InGaAlSb3 (space group Imm2), (100) surface, 6.7 Å film by PBE+D3 (remark: doubtful: it includes the strain energy of another functional's geometry) → specific surface energy 0.61 J m-2
Be4NiSi (space group F-43m), Ge incorporated on the Be sublattice, 1-in-16 replacement by RPBE (remark: doubtful: it includes the strain energy of another functional's geometry) → substitutional energy 2.78 eV
rock-salt LaTe (space group Fm-3m), (110) surface, 11.3 Å film by rVV10 (remark: doubtful: it includes the strain energy of another functional's geometry) → specific surface energy 0.90 J m-2
Mg7Ge7C2N12 (space group P-1), middle pair by PET-OMat-S (machine-learned potential) → defect–defect interaction energy (negative if attractive) 0.210 eV
TiVO4 (space group Pmn21), (010) surface, 3.7 Å film by HSE06+D3(BJ)-ATM (remark: doubtful: the step to a band edge, which was taken from another method's bands, may not hold here) → IP 6.70 eV
ZrTaS2Se2 (space group Pm), sheet, 3 layers by rev-vdW-DF2 → computed bandgap 0.00 eV
SnPtS2Se2 (space group P2/m), neutral antisite S on the Se sublattice, 24-site supercell, all Δμ = 0 relative to the elemental phases by r2SCAN+rVV10 (remark: doubtful: it includes the strain energy of another functional's geometry) → defect formation energy -0.14 eV
BaSrO2 (11-20) (space group R-3m), 9.6 Å thick film by HSE06@PBE → computed bandgap 2.79 eV
HfZr2CN2 (space group P3m1), vanadium incorporated on the Zr sublattice (next to 6 N), 1-in-8 replacement by PET-OMat-S (machine-learned potential) → substitutional energy 2.07 eV
EuGe2-type CaSi2, neutral C in an interstitial position, cell size N_atoms = 27 by r2SCAN meta-GGA → N(E) within ~0.4 eV of EF 0.175 states/eV per atom
Ba4TiFeTa2O12 (space group I4/mmm) by DFT (PBEsol) → heat of formation -2.96 eV/atom
Al3PAs2 (space group Imm2), neutral vacant As site, cell size N_atoms = 30 by PBE+D3 → largest single-site spin moment (m_max) 0.272 μB